DFT results

When CdTe (F-43m) is measured, the defect level below the conduction band is 14.8 meV (for I, donor, Te site, Hall effect). At the DD-RSH-CAM + a hydrogenic model with r2SCAN's band mass level, the point defect I_Te in zinc-blende cadmium telluride in F-43m, No. 216 (remark: spin-orbit coupling matters here, and is left out; this method missed its lab check) shows a transition level above valence band (+1/0) of 1.95 eV and a transition level below conduction band (+1/0) of 0.01 eV.
At the HISS level, Zn_Ga-V_As in cubic gallium arsenide (net spin 0 μB at charge 0 and 1 μB at charge -1, in a metastable form at charge 0) (remark: one charge is never the lowest (negative U); this method missed its lab check) shows a transition level above valence band (0/-1) of 1.33 eV and a transition level below conduction band (0/-1) of 0.38 eV.
At the HSE06 + a hydrogenic model with r2SCAN's band mass level, the point defect Ag_i in zinc-blende ZnSe (remark: a lower state may be missing; less sure for a partly filled d or f shell; the host's gap may be too narrow; this method missed its lab check) shows a transition level above valence band (+1/0) of 2.40 eV and a transition level below conduction band (+1/0) of 0.02 eV.
At the HSE level, B_C-C_i in diamond (carbon) (in its lowest form at each charge) shows a transition level above valence band (+1/0) of 1.22 eV, a pressure coefficient of the transition level's height above the valence band (+1/0) of 3 meV/GPa and a pressure coefficient of the transition level's depth below the conduction band (+1/0) of 3 meV/GPa.
According to r2SCAN with HSE06 band edges, the point defect Hf_Ga in luzonite-type Ga0.75Al0.25As (an ordered alloy) (remark: spin-orbit coupling matters here, and is left out; less sure for a partly filled d or f shell; this method missed its lab check) has a transition level above valence band (+1/0) of 1.33 eV and a transition level below conduction band (+1/0) of 0.34 eV.
At the HSE level, C on Si's site next to P on Si's site in 4H-SiC in P63mc (on the quasi-cubic site of Si and the quasi-cubic site of Si, net spin 1 μB at charge 0 and 0 μB at charge -1) (remark: one charge is never the lowest (negative U)) shows a transition level above valence band (0/-1) of 2.94 eV and a transition level below conduction band (0/-1) of 0.20 eV.
At the DD-RSH-CAM level, the point defect Bi_Cd in zinc-blende cadmium sulfide in F-43m, No. 216 (remark: spin-orbit coupling matters here, and is left out) shows a transition level above valence band (+2/+1) of 0.36 eV and a transition level below conduction band (+2/+1) of 2.32 eV.
According to r²SCAN, C_Al-Ga_Al in alpha-alumina in R-3c, No. 167 (in its lowest form at each charge) (remark: not checked against measurements) has a transition level above valence band (+2/+1) of 0.04 eV, a pressure coefficient of the transition level's height above the valence band (+2/+1) of -8 meV/GPa and a pressure coefficient of the transition level's depth below the conduction band (+2/+1) of 57 meV/GPa.
According to DD-RSH-CAM, the point defect Ti_i in hafnium silicate in I41/amd, No. 141 (remark: a lower state may be missing; less sure for a partly filled d or f shell; a charge may not be stable; the carriers may be the host's own; this method missed its lab check) has a transition level above valence band (-2/-3) of 8.60 eV and a transition level below conduction band (-2/-3) of 0.29 eV.
According to HISS, the point defect Co_Ti in anatase titanium dioxide in I41/amd, No. 141 (net spin 3 μB at charge 0 and 4 μB at charge -1, in a metastable form at charge 0) (remark: the same atoms are lower as another defect; the host itself traps this carrier about as well; this method missed its lab check) has a transition level above valence band (0/-1) of 1.00 eV and a transition level below conduction band (0/-1) of 3.47 eV.
According to HSE, the point defect Pt_Al in ordered In0.25Al0.75P in P-43m, No. 215 (an ordered alloy) (remark: spin-orbit coupling matters here, and is left out; less sure for a partly filled d or f shell; the host's gap may be too narrow) has a transition level above valence band (+1/0) of 0.68 eV, a transition level below conduction band (+1/0) of 1.73 eV, a transition level above valence band (0/-1) of 1.24 eV, a transition level below conduction band (0/-1) of 1.16 eV, a transition level above valence band (-1/-2) of 1.96 eV and a transition level below conduction band (-1/-2) of 0.45 eV.
At the HSE level, the point defect Co_Y in YAG (YAG) (remark: less sure for a partly filled d or f shell; the host's gap may be too narrow; this method missed its lab check) shows a transition level above valence band (+1/0) of 0.72 eV, a transition level below conduction band (+1/0) of 5.56 eV, a transition level above valence band (0/-1) of 1.79 eV, a transition level below conduction band (0/-1) of 4.49 eV, a transition level above valence band (-1/-2) of 5.92 eV and a transition level below conduction band (-1/-2) of 0.36 eV.